Relaxed structures from a DFT study of a Si vacancy near the interface of Al2O3 on 4H-SiC(0001)

They can include metastable forms and reference structures, such as a clean host or a free molecule. Learned potentials proposed many of the starting structures, and made any amorphous part.

A periodic cell (Al50C75H4O81Si74, charge -3, net moment 1 μB), relaxed in r2SCAN:
284
Lattice="11.0974 0 0 -0.4268 11.0892 0 0.2194 0.2714 24.2736" pbc="T T T"
C 8.163 0.764 0.12
C 10.321 3.042 0.193
C 7.308 3.72 0.194
C 4.272 4.409 0.162
C 6.472 6.629 0.216
C 0.422 8.176 0.201
C 5.571 9.599 0.178
C 0.042 0.056 0.297
C 5.165 1.486 0.307
C 1.284 5.2 0.349
C 3.419 7.489 0.263
C 8.662 8.881 0.265
C 2.574 10.448 0.27
C 2.205 2.303 0.368
C 9.449 5.951 0.41
Si 6.473 0.235 0.804
Si 8.598 2.491 0.776
Si 5.601 3.242 0.829
Si 4.728 6.163 0.756
Si 1.692 6.985 0.848
Si 6.877 8.372 0.792
Si 0.45 1.808 0.877
Si 7.722 5.422 0.89
Si 3.909 9.181 0.897
Si 0.861 9.865 0.879
Si 8.985 10.652 0.859
Si 3.481 1.042 0.975
Si 2.629 4.024 0.989
Si 10.695 4.707 1.02
Si 9.903 7.669 0.985
C 6.461 0.27 2.72
C 8.595 2.497 2.708
C 5.598 3.244 2.734
C 4.729 6.204 2.692
C 6.898 8.414 2.709
C 3.467 1.032 2.817
C 0.486 1.778 2.768
C 2.613 4.001 2.832
C 7.728 5.448 2.772
C 1.744 6.943 2.756
C 9.877 7.682 2.835
C 3.881 9.182 2.769
C 0.909 9.899 2.768
C 9.015 10.64 2.753
C 10.713 4.715 2.854
Si 1.751 0.532 3.419
Si 9.862 1.278 3.388
Si 6.887 2.003 3.362
Si 3.908 2.764 3.429
Si 0.904 3.488 3.45
Si 8.993 4.211 3.419
Si 6.014 4.974 3.378
Si 3.041 5.738 3.406
Si 8.156 7.18 3.404
Si 5.177 7.927 3.361
Si 2.18 8.668 3.412
Si 10.298 9.417 3.424
Si 7.309 10.139 3.383
Si 4.337 10.887 3.419
Si 0.055 6.451 3.45
C 1.758 0.537 5.3
C 9.867 1.281 5.277
C 6.88 2.007 5.264
C 3.901 2.757 5.304
C 0.91 3.491 5.316
C 9.007 4.224 5.297
C 6.021 4.98 5.266
C 3.044 5.73 5.288
C 0.057 6.45 5.319
C 8.162 7.192 5.287
C 5.174 7.936 5.265
C 2.187 8.671 5.298
C 10.309 9.421 5.307
C 7.31 10.143 5.275
C 4.323 10.889 5.3
Si 6.457 0.283 5.939
Si 3.466 1.029 5.944
Si 0.474 1.764 5.933
Si 8.579 2.502 5.922
Si 5.614 3.254 5.916
Si 2.623 4 5.926
Si 10.719 4.721 5.941
Si 7.732 5.468 5.917
Si 4.753 6.216 5.92
Si 1.762 6.95 5.945
Si 9.873 7.692 5.934
Si 6.881 8.422 5.922
Si 3.892 9.167 5.947
Si 9.016 10.646 5.925
Si 0.923 9.905 5.962
C 6.441 0.277 7.815
C 3.461 1.041 7.814
C 0.476 1.766 7.796
C 8.578 2.505 7.793
C 5.622 3.266 7.781
C 2.625 4.008 7.787
C 10.722 4.723 7.811
C 7.75 5.475 7.785
C 4.759 6.218 7.792
C 1.759 6.946 7.811
C 9.883 7.7 7.803
C 6.886 8.418 7.791
C 3.879 9.17 7.829
C 0.941 9.909 7.849
C 9.02 10.648 7.794
Si 2.189 2.286 8.432
Si 10.285 2.989 8.44
Si 7.323 3.764 8.442
Si 4.336 4.49 8.431
Si 9.452 5.979 8.444
Si 8.586 8.924 8.439
Si 8.149 0.776 8.45
Si 5.162 1.548 8.457
Si 1.336 5.221 8.452
Si 6.473 6.692 8.452
Si 3.465 7.434 8.461
Si 0.495 8.182 8.479
Si 5.589 9.614 8.494
Si 10.739 11.128 8.451
Si 2.648 10.439 8.565
C 8.21 0.784 10.307
C 5.156 1.634 10.254
C 2.033 2.455 10.26
C 10.257 2.995 10.316
C 7.344 3.793 10.337
C 4.34 4.497 10.308
C 1.319 5.221 10.331
C 9.473 6.003 10.309
C 6.493 6.656 10.328
C 3.436 7.378 10.32
C 8.587 8.932 10.308
C 5.554 9.485 10.338
C 10.76 11.116 10.324
C 0.506 8.186 10.369
C 2.684 10.45 10.502
Al 6.423 0.209 10.942
Si 0.465 1.766 10.917
Si 8.546 2.487 10.894
Si 5.633 3.271 10.881
Si 10.708 4.723 10.93
Si 4.769 6.209 10.929
Si 9.024 10.659 10.897
Si 2.639 4.045 10.954
Si 7.807 5.514 11.022
Si 1.749 6.908 10.999
Si 9.873 7.729 10.962
Si 6.871 8.383 10.972
Si 0.951 9.918 11.017
Si 3.855 9.054 11.077
Si 4.083 0.784 11.517
O 5.397 0.211 12.376
H 0.482 1.727 12.39
H 4.769 6.189 12.414
O 10.611 4.665 12.516
O 9.058 10.749 12.537
O 3.324 1.729 12.578
O 8.393 2.448 12.559
O 5.68 3.296 12.555
O 2.785 4.223 12.602
O 9.722 7.891 12.612
O 6.921 8.246 12.573
O 3.481 8.82 12.619
O 0.774 9.718 12.649
O 8.045 5.658 12.666
O 1.713 6.804 12.654
Al 4.076 3.074 13.512
Al 9.356 4.191 13.648
Al 8.122 7.441 13.554
Al 9.522 1.07 13.74
Al 2.044 8.515 13.68
Al 10.166 9.44 13.69
Al 6.881 2.51 13.823
Al 2.473 5.499 13.908
O 10.275 2.657 14.14
O 10.421 11.137 14.453
O 7.882 1.035 14.555
O 7.775 3.838 14.63
O 8.663 8.941 14.609
O 5.245 2.222 14.664
O 3.911 4.51 14.705
O 2.508 10.041 14.732
O 2.788 7.09 14.773
O 0.343 8.649 14.787
Al 1.05 11.072 14.913
O 1.229 4.557 14.984
O 9.764 5.315 15.043
O 1.917 1.674 15.081
Al 0.635 2.825 15.096
O 7.601 6.858 15.238
O 5.06 10.708 15.554
Al 7.95 5.198 15.75
Al 6.688 11.255 15.852
Al 0.132 5.524 15.996
Al 3.687 9.732 16.048
Al 4.803 1.3 16.106
Al 8.126 8.422 16.209
Al 4.447 4.401 16.368
Al 2.833 7.19 16.514
Al 0.332 8.602 16.573
O 10.811 2.405 16.658
O 0.96 6.897 16.712
O 0.467 10.624 16.669
O 6.245 4.485 16.776
O 4.491 8.039 16.815
O 6.436 1.473 16.945
O 7.429 10.063 16.922
O 4.113 2.776 17.044
O 2.278 8.898 16.987
O 3.667 0.236 17.141
O 9.664 8.41 17.195
O 8.914 5.13 17.322
O 3.269 5.544 17.266
Al 11.203 0.924 17.514
O 0.349 4.688 17.646
Al 6.8 3.027 17.694
O 7.264 7.481 17.713
Al 10.003 3.611 17.799
Al 1.786 10.434 17.939
O 8.469 2.726 18.175
Al 5.594 7.814 18.168
Al 3.273 1.936 18.336
Al 8.648 6.547 18.343
Al 1.914 5.117 18.385
O 1.646 1.133 18.461
O 9.538 11.261 18.554
O 0.532 9.095 18.702
Al 7.135 10.344 18.694
O 5.536 9.514 18.878
Al 9.868 9.061 19.007
O 2.429 3.481 19.093
O 10.572 2.667 19.293
Al 9.103 1.527 19.431
O 6.126 3.488 19.376
O 2.634 10.052 19.434
O 4.581 1.182 19.475
O 5.356 6.478 19.503
O 9.821 7.25 19.457
O 7.344 0.825 19.607
O 8.16 9.289 19.642
O 8.124 5.542 19.747
O 1.706 6.401 19.674
Al 4.282 10.48 19.657
Al 1.771 8.392 19.826
Al 6.468 5.136 19.92
Al 1.076 2.728 19.976
Al 5.898 2.043 20.421
O 3.393 8.133 20.567
Al 9.425 6.26 20.918
Al 4.426 6.887 21.03
O 10.192 9.697 20.976
O 1.508 1.324 21.061
O 0.764 4.088 21.147
O 9.6 1.161 21.229
Al 1.512 5.753 21.389
Al 8.507 9.168 21.426
O 4.513 10.317 21.432
Al 11.137 0.264 21.497
O 1.362 9.009 21.533
O 4.43 2.541 21.616
O 3.44 5.462 21.593
O 11.018 6.79 21.736
O 8.288 7.372 21.732
O 7.191 2.333 21.796
O 6.461 5.142 21.773
O 5.728 7.865 21.847
O 9.275 4.64 21.982
Al 3.019 9.325 22.008
O 7.262 10.339 21.991
Al 2.99 1.427 22.095
Al 8.235 0.931 22.378
Al 7.666 3.942 22.496
Al -0.016 8.48 22.524
Al 5.737 9.58 22.484
Al 3.935 4.044 22.601
Al 6.876 6.768 22.564
Al 10.885 4.118 22.669
O 2.742 10.944 23.02
O 3.533 8.052 23.111
O 9.358 9.117 23.128
O 0.369 0.317 23.151
O 2.605 2.79 23.171
O 1.244 5.207 23.192
H 5.359 1.747 23.487
H 9.727 6.264 23.596

A periodic cell (Al50C75H4O81Si74, charge +2), relaxed in HSE06:
284
Lattice="11.0974 0 0 -0.4268 11.0892 0 0.2194 0.2714 24.2736" pbc="T T T"
C 8.172 0.798 0.124
C 10.319 3.082 0.228
C 7.308 3.745 0.221
C 4.279 4.438 0.183
C 6.482 6.655 0.23
C 0.432 8.205 0.213
C 8.676 8.912 0.247
C 5.584 9.627 0.184
C 0.052 0.09 0.286
C 5.171 1.517 0.323
C 3.425 7.515 0.276
C 2.584 10.478 0.276
C 2.212 2.336 0.375
C 1.285 5.232 0.367
C 9.454 5.977 0.434
Si 6.482 0.264 0.806
Si 8.601 2.521 0.794
Si 5.603 3.269 0.849
Si 4.736 6.19 0.769
Si 6.891 8.401 0.791
Si 0.456 1.84 0.879
Si 7.725 5.448 0.908
Si 1.7 7.012 0.866
Si 3.919 9.209 0.903
Si 0.871 9.898 0.882
Si 8.997 10.68 0.851
Si 3.489 1.07 0.988
Si 2.633 4.054 1.002
Si 9.908 7.699 0.989
Si 10.702 4.739 1.057
C 6.472 0.296 2.732
C 8.6 2.522 2.731
C 4.737 6.222 2.713
C 6.906 8.438 2.718
C 3.478 1.054 2.836
C 0.494 1.802 2.779
C 5.604 3.266 2.76
C 7.729 5.47 2.8
C 1.752 6.965 2.776
C 9.878 7.706 2.847
C 3.895 9.203 2.784
C 0.916 9.923 2.777
C 9.022 10.666 2.755
C 2.621 4.023 2.852
C 10.719 4.741 2.89
Si 1.761 0.555 3.411
Si 9.872 1.302 3.382
Si 6.894 2.026 3.365
Si 3.915 2.785 3.435
Si 8.997 4.235 3.429
Si 6.016 4.991 3.393
Si 3.05 5.758 3.413
Si 8.157 7.204 3.407
Si 5.187 7.943 3.358
Si 2.191 8.689 3.404
Si 10.3 9.441 3.408
Si 7.318 10.159 3.373
Si 4.353 10.908 3.417
Si 0.914 3.511 3.454
Si 0.063 6.48 3.454
C 1.773 0.551 5.305
C 9.879 1.303 5.289
C 6.893 2.028 5.286
C 3.909 2.77 5.324
C 0.922 3.512 5.333
C 9.013 4.25 5.322
C 6.021 4.984 5.305
C 3.051 5.741 5.312
C 0.064 6.479 5.333
C 8.155 7.212 5.308
C 5.181 7.939 5.279
C 2.199 8.686 5.302
C 10.303 9.44 5.302
C 7.32 10.159 5.286
C 4.349 10.903 5.32
Si 6.489 0.306 5.918
Si 3.484 1.041 5.923
Si 0.495 1.784 5.911
Si 8.593 2.524 5.908
Si 5.614 3.255 5.931
Si 2.633 4.012 5.931
Si 10.731 4.749 5.926
Si 7.728 5.486 5.92
Si 4.755 6.22 5.933
Si 1.774 6.966 5.936
Si 9.868 7.712 5.913
Si 6.873 8.441 5.919
Si 3.909 9.172 5.918
Si 0.918 9.913 5.91
Si 9.022 10.669 5.897
C 6.509 0.305 7.844
C 3.489 1.029 7.821
C 0.505 1.78 7.796
C 8.604 2.545 7.815
C 5.618 3.236 7.844
C 2.639 4.004 7.822
C 10.739 4.756 7.813
C 7.734 5.493 7.811
C 4.757 6.208 7.84
C 1.775 6.958 7.827
C 9.864 7.715 7.797
C 6.859 8.45 7.829
C 3.905 9.174 7.825
C 0.919 9.897 7.797
C 9.036 10.665 7.804
Si 8.22 0.825 8.435
Si 2.214 2.279 8.416
Si 10.329 3.026 8.393
Si 7.312 3.784 8.441
Si 1.356 5.231 8.444
Si 9.444 5.993 8.422
Si 0.477 8.175 8.433
Si 8.573 8.935 8.41
Si 2.609 10.393 8.434
Si -0.338 11.138 8.393
Si 5.207 1.49 8.45
Si 4.344 4.472 8.472
Si 6.459 6.717 8.465
Si 3.48 7.446 8.459
Si 5.592 9.697 8.47
C 2.213 2.279 10.316
C 10.318 3.003 10.273
C 7.318 3.764 10.349
C 1.356 5.202 10.347
C 9.452 6.016 10.296
C 0.466 8.155 10.332
C 8.528 8.984 10.287
C 2.565 10.386 10.338
C 10.748 11.137 10.278
C 5.245 1.336 10.366
C 4.364 4.409 10.392
C 6.458 6.742 10.364
C 3.47 7.424 10.366
C 5.523 9.827 10.412
Si 8.615 2.519 10.764
Si 9.053 10.666 10.81
Si 3.408 1.012 10.931
Si 0.499 1.774 10.873
Si 10.716 4.759 10.908
Si 9.842 7.741 10.945
Si 0.879 9.859 10.945
Si 5.658 3.152 11.021
Si 2.631 3.982 10.971
Si 7.797 5.557 11.027
Si 4.773 6.182 10.975
Si 1.748 6.913 10.97
Si 6.839 8.495 11.034
Si 3.795 9.143 11.012
C 5.386 11.191 11.043
O 5.91 0.142 12.315
H 0.493 1.735 12.347
O 8.43 2.261 12.369
O 8.899 10.874 12.383
O 10.637 4.728 12.491
H 4.736 6.172 12.466
O 3.44 1.098 12.573
O 1.818 6.869 12.629
O 9.718 7.937 12.591
O 6.891 8.319 12.615
O 0.83 9.668 12.586
O 5.736 3.055 12.651
O 2.658 3.956 12.654
O 8.063 5.715 12.657
O 3.629 9.243 12.651
Al 9.513 1.099 13.623
Al 7.109 2.533 13.631
Al 8.098 7.481 13.571
Al 4.087 10.941 13.604
Al 9.415 4.362 13.664
Al 2.032 8.489 13.669
Al 10.212 9.39 13.713
Al 3.428 2.626 13.801
Al 2.505 5.4 13.948
O 10.209 2.71 14.065
O 10.438 11.151 14.268
O 7.856 1.07 14.466
O 7.817 3.88 14.52
O 4.661 1.567 14.597
O 8.709 8.941 14.601
O 2.66 10.209 14.622
O 1.928 1.805 14.674
O 2.858 7.061 14.733
O 3.785 4.251 14.778
O 0.481 8.796 14.792
Al 1.032 11.083 14.84
Al 0.561 2.876 15.017
O 1.173 4.586 14.954
O 9.763 5.41 15.054
O 5.175 10.349 15.086
O 7.574 6.876 15.221
Al 7.898 5.207 15.742
Al 6.647 11.19 15.698
Al 0.118 5.551 16.027
Al 3.844 9.601 16.083
Al 8.136 8.432 16.222
Al 4.701 1.367 16.314
Al 4.396 4.389 16.425
Al 2.831 7.173 16.498
O 10.923 2.415 16.592
Al 0.375 8.639 16.633
O 0.584 10.786 16.582
O 6.218 4.381 16.686
O 0.978 6.92 16.663
O 6.401 1.452 16.77
O 4.506 7.991 16.843
O 2.298 8.911 16.822
O 7.358 10.067 16.855
O 9.696 8.488 17.136
O 3.514 11.083 17.066
O 4.049 2.779 17.176
O 8.867 5.094 17.297
O 3.23 5.536 17.269
Al 0.231 1.022 17.616
Al 6.843 2.971 17.683
O 0.322 4.726 17.651
O 7.282 7.475 17.699
Al 10.02 3.591 17.751
Al 1.918 10.47 17.844
O 8.525 2.653 18.09
Al 5.618 7.788 18.219
O 1.871 1.128 18.368
Al 1.862 5.191 18.434
Al 8.636 6.516 18.362
O 9.654 11.223 18.526
Al 3.28 2.15 18.642
O 0.573 9.105 18.586
Al 7.11 10.325 18.657
O 5.533 9.498 18.868
Al 9.887 9.126 18.979
O 10.675 2.565 19.166
O 2.36 3.584 19.226
O 6.154 3.486 19.338
O 2.676 10.014 19.348
Al 9.136 1.45 19.389
O 9.816 7.276 19.415
O 7.362 0.83 19.502
O 4.607 1.2 19.483
O 5.357 6.475 19.522
O 8.171 9.324 19.597
O 1.678 6.459 19.688
Al 4.293 10.47 19.675
O 8.135 5.531 19.752
Al 1.768 8.446 19.838
Al 6.477 5.138 19.956
Al 0.997 2.854 20.135
Al 5.911 2.078 20.457
O 3.37 8.146 20.607
Al 9.426 6.315 20.923
O 10.194 9.727 20.932
O 1.516 1.385 21.05
Al 4.415 6.909 21.074
O 9.613 1.184 21.186
O 0.642 4.2 21.188
Al 1.495 5.827 21.435
Al 8.509 9.205 21.401
O 4.502 10.334 21.438
Al 11.147 0.276 21.496
O 1.355 9.104 21.524
O 4.412 2.574 21.6
O 3.411 5.485 21.608
O 11.015 6.856 21.738
O 8.271 7.42 21.702
O 7.202 2.355 21.779
O 6.445 5.16 21.784
O 5.722 7.89 21.861
O 9.234 4.717 22.019
Al 3.018 9.339 22.049
O 7.264 10.381 21.961
Al 2.985 1.452 22.14
Al 8.258 0.96 22.38
Al 7.652 3.972 22.526
Al -0.009 8.529 22.543
Al 5.749 9.611 22.489
Al 3.937 4.08 22.624
Al 6.884 6.801 22.573
Al 10.822 4.237 22.746
O 0.373 0.353 23.146
O 3.524 8.059 23.138
O 9.361 9.151 23.12
O 2.756 10.97 23.05
O 2.615 2.823 23.195
O 1.222 5.268 23.227
H 5.367 1.784 23.503
H 9.72 6.296 23.619

A periodic cell (Al50C75H4O81Si74, charge +1, net moment 1 μB), relaxed in HSE06:
284
Lattice="11.0974 0 0 -0.4268 11.0892 0 0.2194 0.2714 24.2736" pbc="T T T"
C 8.176 0.789 0.124
C 10.321 3.074 0.228
C 7.309 3.735 0.221
C 4.281 4.428 0.185
C 6.485 6.644 0.229
C 0.437 8.195 0.212
C 8.682 8.904 0.242
C 5.587 9.619 0.182
C 0.057 0.082 0.283
C 5.174 1.507 0.323
C 3.427 7.506 0.275
C 2.588 10.47 0.272
C 2.214 2.327 0.376
C 1.288 5.225 0.373
C 9.457 5.964 0.432
Si 6.485 0.256 0.81
Si 8.603 2.511 0.799
Si 4.739 6.18 0.772
Si 6.895 8.391 0.79
Si 0.459 1.831 0.883
Si 5.606 3.258 0.855
Si 7.728 5.436 0.913
Si 1.704 7.003 0.872
Si 3.923 9.2 0.904
Si 0.876 9.89 0.881
Si 9.001 10.671 0.851
Si 3.492 1.061 0.99
Si 2.635 4.044 1.008
Si 9.911 7.686 0.986
Si 10.704 4.728 1.064
C 6.476 0.285 2.731
C 8.602 2.509 2.731
C 4.741 6.21 2.712
C 6.911 8.425 2.712
C 3.482 1.043 2.836
C 0.497 1.791 2.778
C 5.608 3.254 2.763
C 7.733 5.455 2.802
C 1.756 6.954 2.776
C 9.882 7.69 2.839
C 3.9 9.193 2.781
C 0.924 9.912 2.77
C 9.028 10.654 2.75
C 2.624 4.012 2.854
C 10.719 4.727 2.894
Si 1.765 0.544 3.415
Si 9.874 1.291 3.389
Si 6.899 2.014 3.377
Si 3.919 2.774 3.442
Si 8.998 4.217 3.444
Si 6.02 4.979 3.401
Si 3.053 5.747 3.418
Si 8.161 7.19 3.409
Si 5.192 7.932 3.36
Si 2.196 8.678 3.405
Si 10.309 9.424 3.401
Si 7.322 10.147 3.373
Si 4.358 10.897 3.423
Si 0.917 3.499 3.461
Si 0.066 6.466 3.458
C 1.777 0.54 5.305
C 9.882 1.288 5.288
C 6.897 2.014 5.294
C 3.913 2.76 5.328
C 0.924 3.499 5.335
C 9.012 4.225 5.337
C 6.024 4.971 5.308
C 3.055 5.728 5.313
C 0.068 6.46 5.333
C 8.16 7.196 5.306
C 5.185 7.927 5.275
C 2.207 8.672 5.298
C 10.319 9.415 5.278
C 7.325 10.144 5.274
C 4.356 10.892 5.321
Si 6.501 0.291 5.936
Si 3.489 1.029 5.931
Si 0.493 1.772 5.921
Si 5.62 3.242 5.942
Si 2.634 4 5.938
Si 10.731 4.732 5.94
Si 7.733 5.471 5.932
Si 4.759 6.209 5.937
Si 1.776 6.953 5.939
Si 9.874 7.696 5.913
Si 6.88 8.431 5.919
Si 3.914 9.161 5.921
Si 0.923 9.898 5.907
Si 9.038 10.641 5.882
Si 8.594 2.495 5.952
C 9.066 10.619 7.737
C 6.525 0.287 7.847
C 3.496 1.022 7.824
C 0.502 1.772 7.799
C 2.637 3.995 7.826
C 10.735 4.738 7.822
C 7.735 5.479 7.817
C 4.757 6.2 7.839
C 1.775 6.945 7.826
C 9.87 7.692 7.793
C 6.863 8.44 7.82
C 3.908 9.163 7.823
C 0.93 9.882 7.787
C 8.599 2.492 7.864
C 5.621 3.227 7.851
Si 2.211 2.268 8.421
Si 10.313 3.009 8.424
Si 9.444 5.98 8.435
Si 0.478 8.166 8.431
Si 8.583 8.921 8.403
Si 2.612 10.385 8.434
Si -0.336 11.118 8.381
Si 8.268 0.722 8.528
Si 5.224 1.477 8.452
Si 7.316 3.767 8.47
Si 4.344 4.464 8.475
Si 1.348 5.22 8.452
Si 6.461 6.715 8.467
Si 3.478 7.438 8.457
Si 5.596 9.691 8.467
C 2.198 2.281 10.319
C 10.305 3.032 10.298
C 9.443 6.026 10.31
C 0.461 8.157 10.326
C 8.531 8.991 10.284
C 2.553 10.389 10.338
C 10.72 11.135 10.261
C 5.243 1.35 10.367
C 7.279 3.859 10.37
C 4.347 4.42 10.392
C 1.348 5.211 10.355
C 6.439 6.783 10.361
C 3.462 7.431 10.361
C 5.515 9.841 10.408
Si 8.902 10.803 10.63
Si 3.398 1.016 10.924
Si 0.465 1.768 10.866
Si 8.567 2.625 10.859
Si 10.707 4.767 10.931
Si 9.825 7.764 10.924
Si 0.849 9.87 10.932
Si 5.649 3.178 11.023
Si 2.617 3.985 10.967
Si 7.767 5.601 11.031
Si 4.766 6.196 10.968
Si 1.742 6.919 10.964
Si 6.845 8.525 11.023
Si 3.792 9.15 11.001
C 5.379 11.205 11.037
O 8.698 11.209 12.175
O 5.897 0.148 12.311
H 0.495 1.72 12.341
O 8.476 2.711 12.528
O 10.627 4.729 12.518
H 4.725 6.182 12.46
O 3.438 1.095 12.572
O 1.83 6.866 12.626
O 9.72 7.946 12.582
O 6.892 8.358 12.611
O 3.634 9.237 12.647
O 0.846 9.643 12.582
O 5.684 3.059 12.664
O 2.663 3.957 12.655
O 8.012 5.757 12.667
Al 8.09 7.485 13.544
Al 9.508 1.113 13.591
Al 9.371 4.223 13.621
Al 2.061 8.478 13.644
Al 4.094 10.937 13.587
Al 7.065 2.604 13.68
Al 10.263 9.31 13.72
Al 3.466 2.631 13.774
Al 2.52 5.394 13.938
O 10.254 2.656 14.128
O 10.421 11.092 14.163
O 7.835 1.098 14.429
O 4.676 1.564 14.595
O 7.772 3.892 14.635
O 8.725 8.957 14.583
O 2.663 10.203 14.614
O 1.943 1.788 14.673
O 2.876 7.053 14.73
O 3.799 4.245 14.78
O 0.506 8.754 14.792
Al 1.024 11.079 14.784
Al 0.603 2.878 15.042
O 1.204 4.584 14.968
O 9.772 5.334 15.03
O 5.178 10.342 15.077
O 7.613 6.906 15.228
Al 7.995 5.254 15.731
Al 6.642 11.21 15.671
Al 0.117 5.537 16.01
Al 3.842 9.596 16.066
Al 8.147 8.456 16.205
Al 4.689 1.366 16.311
Al 4.386 4.384 16.438
Al 2.829 7.165 16.491
O 0.578 10.775 16.542
O 10.955 2.418 16.621
Al 0.381 8.628 16.627
O 0.972 6.91 16.658
O 6.392 1.458 16.765
O 6.167 4.396 16.761
O 4.504 7.989 16.839
O 2.297 8.902 16.817
O 7.366 10.092 16.836
O 9.7 8.499 17.133
O 3.515 11.073 17.059
O 4.011 2.763 17.171
O 8.895 5.131 17.31
O 3.22 5.536 17.277
Al 0.237 0.993 17.586
O 0.326 4.725 17.648
Al 6.835 2.984 17.674
O 7.286 7.501 17.699
Al 10.026 3.597 17.759
Al 1.92 10.457 17.827
O 8.521 2.665 18.073
Al 5.618 7.788 18.21
O 1.859 1.103 18.363
Al 1.857 5.189 18.434
Al 8.636 6.543 18.366
O 9.657 11.237 18.522
Al 3.262 2.136 18.64
O 0.576 9.11 18.578
Al 7.111 10.334 18.64
O 5.536 9.501 18.859
Al 9.891 9.138 18.977
O 10.644 2.601 19.203
O 2.347 3.574 19.227
O 2.68 10.002 19.336
Al 9.134 1.465 19.385
O 6.162 3.478 19.354
O 9.818 7.293 19.424
O 7.363 0.835 19.496
O 4.599 1.195 19.484
O 5.359 6.476 19.519
O 8.173 9.338 19.589
O 1.674 6.457 19.691
Al 4.294 10.467 19.668
O 8.133 5.547 19.751
Al 1.77 8.444 19.833
Al 6.478 5.135 19.947
Al 0.984 2.861 20.144
Al 5.909 2.072 20.457
O 3.369 8.138 20.608
Al 9.425 6.319 20.923
O 10.197 9.733 20.92
O 1.513 1.387 21.046
Al 4.418 6.904 21.071
O 9.608 1.179 21.188
O 0.645 4.205 21.199
Al 1.497 5.827 21.441
Al 8.514 9.208 21.393
O 4.505 10.325 21.431
Al 11.145 0.278 21.494
O 1.356 9.1 21.521
O 4.41 2.567 21.602
O 3.413 5.48 21.608
O 11.014 6.854 21.742
O 8.27 7.424 21.701
O 7.2 2.348 21.783
O 6.447 5.158 21.779
O 5.722 7.884 21.862
O 9.231 4.718 22.017
Al 3.02 9.331 22.048
O 7.264 10.377 21.958
Al 2.981 1.448 22.14
Al 8.257 0.955 22.383
Al 7.65 3.967 22.527
Al -0.003 8.524 22.547
Al 5.751 9.606 22.487
Al 3.937 4.074 22.627
Al 6.886 6.796 22.572
Al 10.82 4.243 22.754
O 2.762 10.965 23.045
O 0.385 0.349 23.142
O 3.522 8.05 23.137
O 9.37 9.152 23.113
O 2.613 2.819 23.195
O 1.223 5.269 23.233
H 5.369 1.777 23.503
H 9.719 6.28 23.617
